Calculated properties

* α-Ta2C [P-3m1], +1.2% shear strain between [11-20] and [1-100]: hybrid DFT (HSE06) lowest optical phonon at the zone centre (negative if imaginary) 130.4 cm⁻¹
* tetragonal Pt$_{2}$CuAl [I4/mmm]: PET-OMat-S (machine-learned potential) (remark: without LO-TO splitting) top optical phonon 270 cm⁻¹
* orthorhombic PbCd$_{4}$Se$_{5}$ [Imm2]: PET-MAD-S 1.6 (machine-learned potential) lowest optical phonon at the zone centre (negative if imaginary) 16.63 cm⁻¹
* Sr6PbO8 [Fm-3m]: DFT (r2SCAN) lowest optical phonon at the zone centre (negative if imaginary) 73.80 cm⁻¹, mean electronic relative permittivity 3.555, long-wavelength refractive index (mean over directions) 1.885, birefringence (extraordinary less ordinary index) 0.000
* MgNbPt2 [P4/mmm]: r2SCAN+D3(BJ)-ATM volume 15.7 Å³ per atom
* rhombohedral La$_{3}$Au$_{3}$SbAs$_{2}$H$_{3}$ [R3]: PET-OMAD-S (machine-learned potential) lowest optical phonon at the zone centre (negative if imaginary) 45.85 cm⁻¹
* TaV2Mo5 [I4/mmm]: PET-OMAD-S (machine-learned potential) lowest optical phonon at the zone centre (negative if imaginary) 140.1 cm⁻¹
* Fr2Rb2Ag4TeSe3 [Cm]: PET-MAD-S 1.6+D3(BJ) (machine-learned potential) energy of formation -0.75 eV per atom
* Ba2AuCu [R3m], -2.4% uniaxial strain along [1-100]: DFT-PBEsol lowest optical phonon at the zone centre (negative if imaginary) 46.38 cm⁻¹
* trigonal TiCrSe$_{2}$ [P-31m]: DFT (r2SCAN) (remark: doubtful: it relaxed to a cell whose proportions differ from the given one's by over 8%) density of states within about 0.4 eV of the Fermi level 0.628 states/eV per atom, spin polarisation near the Fermi level 52.26 %, largest spin moment on one atom 3.914 μB
* orthorhombic Al$_{2}$SiO$_{5}$ [Cmcm]: r2SCAN+D3(BJ) lowest optical phonon at the zone centre (negative if imaginary) 155.5 cm⁻¹, mean electronic relative permittivity 2.942, long-wavelength refractive index (mean over directions) 1.715 [experimental value: Al2SiO5 (sillimanite): refractive index 1.66 (at 589 nm, mean index)]
* BaCu2O2 [I41/amd], +4.5% shear strain between [100] and [001]: PET-OMat-S (machine-learned potential) lowest optical phonon at the zone centre (negative if imaginary) 50.53 cm⁻¹
* trigonal YScAlN$_{3}$ [P3m1], -1.6% uniaxial strain parallel to [1-100]: PET-OMAD-S (machine-learned potential) volume 11.1 Å³ per atom
* LiSi2Sb3 [Imm2]: optB86b-vdW density of states within about 0.2 eV of the Fermi level 0.145 states/eV per atom
* hexagonal Pd2Ge [P-62m]: PET-OMat-S (machine-learned potential) volume 15.4 Å³ per atom
* triclinic H$_{2}$InBr$_{5}$ [P1]: rVV10 mean electron mass 0.52 electron masses
* monoclinic Cu$_{2}$ZnGeSeSTe$_{2}$ [Cm], fixed Cu$_{2}$ZnSiSeSTe$_{2}$ cell: DFT (r2SCAN) mean distance to the nearest neighbour 2.365 Å, mean distance from the Ge site to its 4 nearest neighbours 2.473 Å
* NaLaScNbO6 [R3]: hybrid DFT (HSE06) theoretical band gap 5.58 eV
* MgCd2Te3 [P3m1]: PET-OMAD-S (machine-learned potential) energy of formation -0.53 eV per atom
* tetragonal KBa$_{2}$PO [P4/mmm]: DFT (LDA) theoretical band gap 0.36 eV
* HfTi4MoN6 [P4/mmm]: HISS theoretical band gap 0.00 eV
* tetragonal Zn$_{2}$SeTe [P-4m2]: DD-RSH-CAM theoretical smallest direct gap 2.176 eV [experimental value: ZnSe0.5Te0.5 (alloy, F-43m): band gap 2.3 eV]
* CaYPS [R3m]: PET-OMAD-S (machine-learned potential) shear modulus (Hill average) 45.76 GPa, Young's modulus (Hill average) 111.8 GPa, elastic constant C11 127.2 GPa, elastic constant C12 34.00 GPa, elastic constant C13 41.24 GPa, elastic constant C33 114.5 GPa
* rhombohedral CaMgSe$_{2}$ [R-3m]: vdW-DF-C09 hole mass (harmonic mean over directions) 0.392 m_e